DFT results

Calculations on Ta_i diffusion in diamond-cubic Ge in Fd-3m (2+ charge state, unpaired electrons: 3) with r2SCAN meta-GGA yield an E_mig for 3D diffusion of 1.34 eV. Calculations on O migration by the vacancy mechanism in Sc2O3 (bixbyite, charge +2) with CCSD(T) embedded in RPA+ (remark: not checked against measurements) yield a single-hop diffusion barrier at the shortest hop distance of 2.73 Å of 1.00 eV. Calculations on Sn_i diffusion in fluorite-type CaF2 in Fm-3m (2+ charge state) with r2SCAN meta-GGA (remark: r2SCAN's barrier changed by -0.37 eV from the smaller supercell to the larger, so it may not be converged in the cell's size) yield an E_mig for 3D diffusion of 2.67 eV. With r2SCAN meta-GGA, we obtain for W_i diffusion in ordered zinc-blende GaInAs2 (2+ charge state, unpaired electrons: 2) (remark: The search reached its limit of time before it had tried every likely hop, so a lower path is likelier than usual; If the spin changes on the way, to 4 unpaired electrons, the barrier in HSE06 could be as low as 0.90 eV) an Em in the (0 0 1) plane of 1.10 eV. Calculations on Ni_i diffusion in monoclinic ZrO2 (2+ charge state) with HSE06 hybrid DFT (remark: At the highest saddle the closed shell isn't the lowest electronic state; If the spin changes on the way, to 2 unpaired electrons, the barrier in r2SCAN could be as low as 3.06 eV; If the spin changes on the way, to 2 unpaired electrons, the barrier in HSE06 could be as low as 2.79 eV; this method missed its lab check) yield an Em in the (1 0 0) plane of 3.66 eV. Calculations on Mg migration by the interstitial mechanism in C (diamond-cubic, charge +2) with HSE06 hybrid DFT yield a barrier to long-range migration in 3D of 2.12 eV. With RPA+ on r2SCAN's orbitals, we obtain for Cl_i diffusion in wurtzite AlN (1- charge state) (remark: r2SCAN's barrier changed by +0.32 eV from the smaller supercell to the larger, so it may not be converged in the cell's size; this method missed its lab check) an Em in the (0 0 1) plane of 1.22 eV. With HSE06 hybrid DFT, we obtain for Al_i diffusion in 4H-SiC (3+ charge state) (remark: this method missed its lab check) an Em in the (0 0 1) plane of 2.42 eV. With HSE06 hybrid DFT, we obtain for Be_i diffusion in diamond-cubic Si in Fd-3m (2+ charge state) (remark: The lowest form's or the saddle's largest moves, in the smaller cell and then in HSE06, add up to over 0.8 Å, so HSE06's value is less sure) an E_mig for 3D diffusion of 0.05 eV. With r2SCAN meta-GGA, we obtain for Pt_i diffusion in zinc-blende ZnTe in F-43m (neutral charge state) an E_mig for 3D diffusion of 0.55 eV. With r2SCAN meta-GGA, we obtain for F_i diffusion in corundum Al2O3 (1+ charge state) (remark: At the highest saddle the closed shell isn't the lowest electronic state; this method missed its lab check) an Em in the (0 0 1) plane of 2.00 eV. Calculations on Ta_i diffusion in rutile TiO2 in P42/mnm (5+ charge state) with HSE06 hybrid DFT (remark: r2SCAN's barrier changed by -0.34 eV from the smaller supercell to the larger, so it may not be converged in the cell's size; In r2SCAN another form that isn't compact lies up to 0.2 eV below the one that the barrier counts from) yield an Em in the (0 0 1) plane of 1.30 eV. Calculations on Na_i diffusion in zinc-blende CdTe in F-43m (1+ charge state) with HSE06 hybrid DFT yield an E_mig for 3D diffusion of 0.58 eV. Calculations on P migration by the interstitial mechanism in BN in F-43m (zinc-blende, charge -1) with HSE06 hybrid DFT (remark: The r2SCAN search in the smaller supercell gave a path whose top lies 0.3 eV above this path's highest saddle in that same cell) yield an E_mig for 3D diffusion of 5.74 eV. With RPA+ on r2SCAN's orbitals, we obtain for Cl_i diffusion in zinc-blende AlAs (1+ charge state) (remark: not checked against measurements) a barrier to long-range migration in 3D of 1.21 eV. Calculations on O vacancy migration in monoclinic HfO2 (2+ charge state) with RPA+ on HSE06's orbitals (remark: not checked against measurements) yield a migration barrier for the second-shortest hop (2.57 Å) of 0.38 eV.